## orthorhombic Be1 Cs1 Se3 Tb1 [Cmcm], temperature: 300
Boltzmann equation in PET-OMat, on a structure that the potential relaxed and DFT didn't results
off-diagonal fraction κ_OD/κ_L at room temperature (phonon Boltzmann transport, MLFF): 11.40 %
MLIP-BTE ratio of four-phonon to total scattering for heat-conducting modes at room temperature: 16.4 %
mean free path above which phonons carry half of the heat at room temperature (Boltzmann transport, machine-learned potential): 8.8 nm
κ_lat (a axis, 300 K, MLIP-BTE): 1.20 W m⁻¹ K⁻¹
phononic thermal conductivity κ_ph parallel to the crystallographic b axis at room temperature from the BTE with a machine learning potential (MLP): 0.39 W m⁻¹ K⁻¹
phonon thermal conductivity along the c axis at room temperature from the BTE with an ML potential: 0.85 W m⁻¹ K⁻¹